Compound; Space group; System; Functional; Remark; Formation energy [eV]
BeZnO2; I-42d; neutral Zn vacancy, 32-atom cell, from the pure elements; MACE-MPA-0 (machine-learned potential); -; 4.5
WMo2Ge6; C2/m; neutral Mo antisite on the Ge site (next to 5 Ge and 5 Mo), pure-element reservoirs, 27-atom supercell; PBEsol; -; 2.3
Ir2PtNiSi4; Pm; neutral Ir vacancy (site 2 of 2), pure-element reservoirs, 32-atom supercell; r2SCAN; doubtful: it includes the strain energy of another functional's geometry; 2.7
skutterudite cobalt triantimonide; -; neutral Sb antisite on the Co site, antimony-rich, 32 atoms/cell; SCAN; doubtful: it includes the strain energy of another functional's geometry; 3.2
Cr3Fe3Ge2; P-6m2; neutral Ge vacancy (site 1 of 2), pure-element reservoirs, 24-atom supercell; MACE-MPA-0 (machine-learned potential); -; 2.5
ordered Sn0.5Ge0.25Si0.25; P3m1; neutral O in an interstitial position, pure-element reservoirs, 32-atom supercell; PBEsol; -; -2.3
ordered Ga0.5Al0.5Sb; R3m; neutral Al antisite on the Sb site (next to 3 Al and 1 Ga), pure-element reservoirs, 28-atom supercell; SevenNet-0 (machine-learned potential); -; 1.4
ordered GaP0.5Sb0.5; R3m; neutral Ga vacancy (next to 3 P and 1 Sb), pure-element reservoirs, 32-atom supercell; MACE-MPA-0 (machine-learned potential); -; 1.8